Computed values

an O vacancy with added 2 H near the interface of monoclinic HfO2(001) on amorphous SiO2, 0.5 Å into the monoclinic HfO2 from interface 2
functional: TASK
remark: one site in one model; the passivant doesn't stay bonded at the defect; a nearby site is lower; a lower state of another sort isn't counted; includes a wider rearrangement of the stack; the same calculation in HSE06 missed its lab check
Et − EV (+4/+2, m-HfO2): 1.78 eV